Calculated properties

Within ωB97M-V//r2SCAN+rVV10 with a CCSD(T) cluster correction, the reaction GeCl2(g) + H* → GeHCl2* (insertion in a surface bond) at a surface Si atom on hydrogen-terminated Si(110) surface (surface supercell of 1.25 nm²) (remark: not checked against measurements) is found to have an adsorption energy before reaction (negative if bound) of -0.45 eV and a reaction energy (from the separated reactants to the product) of -0.91 eV. Within RPBE//r2SCAN+rVV10, the reaction H2(g) + C2H5* → H* + C2H6(g) (exchange with a surface group; the molecule's H atom bonds to the surface group's C atom, and the rest of the molecule stays on the surface) at a surface Ga atom on otherwise clean (11-20)-oriented GaN surface (H* on an N next to the site, 1.14 nm² cell) (remark: not checked against measurements) is found to have an adsorption energy before reaction (negative if bound) of 0.06 eV, a reaction energy (from the separated reactants to the separated products) of -0.47 eV, a reaction energy (from the separated reactants to the adsorbed products, before desorption) of -0.24 eV and a desorption energy of the gaseous product of -0.22 eV. Within rev-vdW-DF2//r2SCAN+rVV10, the etch step (*Ge)3GeF + HCl(g) → (*Ge)2GeClF + *GeH (HCl breaking the Ge-Ge back bond) on Ge(111), with one H on each top Ge atom (1.25 nm² cell) (remark: not checked against measurements) is found to have an adsorption energy before reaction (negative if bound) of -0.31 eV and a reaction energy (from the separated reactants to the product) of 0.20 eV. The reaction GeH4(g) → GeH3* + H* (dissociative adsorption; GeH3 goes to the Ge atom and H to the Si atom) at the two atoms of one dimer (bare Si and bare Ge) on 2×1-reconstructed Si(001), otherwise H-terminated (surface supercell of 2.36 nm²) was studied in rev-vdW-DF2//r2SCAN+rVV10 (remark: not checked against measurements), where its adsorption energy before reaction (negative if bound) equals -0.36 eV and its reaction energy (from the separated reactants to the product) equals -1.99 eV. Within ωB97M-V//r2SCAN+rVV10 with a CCSD(T) cluster correction, the reaction SiH2(g) + H* → SiH3* (insertion in a surface bond) at a surface C atom at a step's edge on stepped H-terminated 4H-SiC(0001) surface with bilayer-high steps (surface supercell of 2.62 nm²) (remark: not checked against measurements; a structure isn't fully relaxed) is found to have an adsorption energy before reaction (negative if bound) of -0.24 eV and a reaction energy (from the separated reactants to the product) of -2.27 eV. The reaction AsH3(g) → AsH2* + H* (dissociative adsorption) at the two atoms of one dimer (bare Ge and bare Ge) on clean Si<sub>0.75</sub>Ge<sub>0.25</sub>(001)-(2×1), coherently strained to the Si lattice constant (−1.0%) (surface supercell of 2.36 nm²) was studied in HSE06-D3(BJ)//r2SCAN+rVV10 (remark: not checked against measurements; one random arrangement of the alloy; the adsorbed state is at another site), where its adsorption energy before reaction (negative if bound) equals -1.17 eV. Within ωB97M-V//r2SCAN+rVV10, the reaction La-O-H* + HfCl4 → La-O-HfCl3* + HCl (next cycle's ligand exchange; following O-H* + LaCp3 → O-La(C5H5)2* + CpH and then O-La(C5H5)2* + H2O → O-La(C5H5)(OH)* + CpH and then O-La(C5H5)(OH)* + H2O → O-La(OH)2* + CpH; the grafted La is bonded to two O and two OH of the surface) on silanol-terminated SiO<sub>2</sub>(101) in the α-cristobalite structure, α<sub>OH</sub> = 4.9 OH/nm² (single silanols only) (surface supercell of 1.63 nm²) (remark: not checked against measurements; the reference surface relaxed to a lower form) is found to have an adsorption energy before reaction (negative if bound) of -2.76 eV and a reaction energy (from the separated reactants to the separated products, at the best site found) of -0.77 eV. The ligand transfer F* + Hhfac → hfac* + HF, which hands hfac to a top Y atom (originally bonded to 8 F) on YF<sub>3</sub>(010) (cell area 1.66 nm²) was studied in r2SCAN+rVV10 (remark: not checked against measurements), where its adsorption energy before reaction (negative if bound) equals -1.27 eV, its reaction energy (from the separated reactants to the adsorbed products, before desorption) equals -0.70 eV and its reaction energy (from the separated reactants to the separated products, in the surface's lowest form found) equals -0.30 eV. Within HSE06-D3(BJ)//r2SCAN+rVV10, the etch step SF6(g) → F (on 1 Ti) + SF5 (on 1 O) (SF6 breaking its S-F bond) on pristine anatase TiO<sub>2</sub>(101) (cell area 1.16 nm²) (remark: not checked against measurements) is found to have an adsorption energy before reaction (negative if bound) of -0.33 eV and a reaction energy (from the separated reactants to the product) of -1.22 eV. The ligand transfer F* + SiCl2(CH3)2 → Cl* + SiFCl(CH3)2, which hands Cl to the added Hf atom (originally bonded to 6 F) on HfF<sub>4</sub>(100) with one added HfF<sub>4</sub> unit (cell area 1.52 nm²) was studied in rev-vdW-DF2//r2SCAN+rVV10 (remark: not checked against measurements), where its adsorption energy before reaction (negative if bound) equals -0.56 eV, its reaction energy (from the separated reactants to the separated products) equals -0.15 eV, its reaction energy (from the separated reactants to the adsorbed products, before desorption) equals -0.78 eV and its desorption energy of the gaseous product equals 0.63 eV. Within RPBE//r2SCAN+rVV10, the reaction MoO2Cl2 → MoO2Cl* + Cl* (dissociative adsorption) on bare MgO(100) (1.41 nm² cell) (remark: not checked against measurements) is found to have an adsorption energy before reaction (negative if bound) of -0.45 eV. The reaction N-H* + SiI4 → N-SiI3* + HI (first ligand exchange) on β-Si<sub>3</sub>N<sub>4</sub>(0001) with mixed NH<sub>2</sub> (6.0 per nm²) and NH (6.0 per nm²) termination (surface supercell of 1.50 nm²) was studied in rev-vdW-DF2//r2SCAN+rVV10 (remark: not checked against measurements), where its adsorption energy before reaction (negative if bound) equals -0.45 eV, its reaction energy (from the separated reactants to the separated products) equals -0.30 eV, its reaction energy (from the separated reactants to the adsorbed products, before desorption) equals -0.61 eV and its desorption energy of the gaseous product equals 0.31 eV. Within RPBE//r2SCAN+rVV10, the reaction SiH3CH3(g) → SiH2CH3* + H* (dissociative adsorption) at the two atoms of one dimer (bare Si and bare Si) on clean Si0.25Ge0.75(001)-2×1, strained to the lattice of Si (−3.0%) (2.36 nm² cell) (remark: not checked against measurements; one random arrangement of the alloy) is found to have an adsorption energy before reaction (negative if bound) of 0.04 eV and a reaction energy (from the separated reactants to the product) of -1.49 eV. The ligand transfer F* + SiCl2(CH3)2 → Cl* + SiFCl(CH3)2, which hands Cl to a top La atom (originally bonded to 9 F) on LaF3(0001) (1.33 nm² cell) was studied in r2SCAN+rVV10 (remark: not checked against measurements), where its adsorption energy before reaction (negative if bound) equals -0.68 eV. Within rev-vdW-DF2//r2SCAN+rVV10, the etch step (*NH)2(*O)SiF + HF(g) → (*NH)2SiF2 + *OH (HF breaking the Si-O back bond) on Si<sub>2</sub>N<sub>2</sub>O (amorphous, surface groups per nm²: 1.7 NH<sub>2</sub>, 3.4 OH, 3.4 NH) (1.18 nm² cell, at the silicon atom that initially has bonds of 1.59 Å to fluorine, 1.64 Å to oxygen and 1.69 and 1.71 Å to nitrogen and loses the 1.64 Å bond) (remark: not checked against measurements; one patch of a glass that a learned potential made; one site of one small amorphous model; the surface is metastable, as it has a lower form) is found to have an adsorption energy before reaction (negative if bound) of -0.42 eV and a reaction energy (from the separated reactants to the product, at the best site found) of -0.74 eV. Within rev-vdW-DF2//r2SCAN+rVV10, the ligand transfer F* + AlCl(CH3)2 → CH3* + AlFCl(CH3), which hands CH3 to a top Sc atom (originally bonded to 5 F) on five-coordinate site of ScF<sub>3</sub>(100) (cell area 1.62 nm²) (remark: not checked against measurements) is found to have an adsorption energy before reaction (negative if bound) of -1.93 eV, a reaction energy (from the separated reactants to the adsorbed products, before desorption) of -1.29 eV and a reaction energy (from the separated reactants to the separated products, in the surface's lowest form found) of 1.01 eV. The reaction OH* + CF3COOH → O2CCF3* + H2O (surface group's replacement) on hydroxylated rutile SnO2(110), with 4.7 terminal OH and 4.7 bridging OH per nm² (1.29 nm² cell) was studied in r2SCAN+rVV10 (remark: not checked against measurements; sensitive to the slab's thickness), where its adsorption energy before reaction (negative if bound) equals -0.88 eV, its reaction energy (from the separated reactants to the separated products) equals -0.14 eV, its reaction energy (from the separated reactants to the separated products, at the best site found) equals -0.38 eV, its reaction energy (from the separated reactants to the adsorbed products, before desorption) equals -0.82 eV and its desorption energy of the gaseous product equals 0.68 eV. Within rev-vdW-DF2//r2SCAN+rVV10, the etch step HF(g) → F (on 2 Mo) + H (on 1 O) (HF splitting its H-F bond, starting over Mo and O) on Mo(110), with half a layer of O in threefold hollows (2×1) (1.12 nm² cell) (remark: not checked against measurements) is found to have an adsorption energy before reaction (negative if bound) of -0.39 eV and a reaction energy (from the separated reactants to the product) of -0.83 eV. Within HSE06-D3(BJ)//r2SCAN+rVV10, the reaction O-H* + SnI4 → O-SnI3* + HI (first ligand exchange) on hydroxylated wurtzite ZnO(0001) (5.6 bridging OH nm⁻²) (surface supercell of 1.08 nm²) (remark: not checked against measurements; the polar slab has an unscreened field) is found to have an adsorption energy before reaction (negative if bound) of -3.41 eV, a reaction energy (from the separated reactants to the separated products) of -1.31 eV, a reaction energy (from the separated reactants to the adsorbed products, before desorption) of -1.52 eV and a desorption energy of the gaseous product of 0.20 eV. The reaction O-H* + SnMe(NMe2)3 → O-SnMe(NMe2)2* + HNMe2 (first ligand exchange) on hydroxylated β-Ga2O3(010), with 5.8 terminal OH and 5.8 bridging OH per nm² (1.37 nm² cell) was studied in HSE06-D3(BJ)//r2SCAN+rVV10 (remark: not checked against measurements), where its adsorption energy before reaction (negative if bound) equals -1.25 eV, its reaction energy (from the separated reactants to the separated products) equals -0.76 eV, its reaction energy (from the separated reactants to the separated products, at the best site found) equals -1.56 eV, its reaction energy (from the separated reactants to the adsorbed products, before desorption) equals -1.73 eV and its desorption energy of the gaseous product equals 0.97 eV. The reaction SiH4(g) → SiH3* + H* (dissociative adsorption) at the two atoms of one dimer (bare Si and bare Si) on clean Si(001)-2×1, with one Sn atom in the nearest like top site that isn't bonded to the site (2.36 nm² cell) was studied in RPBE//r2SCAN+rVV10 (remark: not checked against measurements), where its adsorption energy before reaction (negative if bound) equals 0.06 eV and its reaction energy (from the separated reactants to the product) equals -1.63 eV.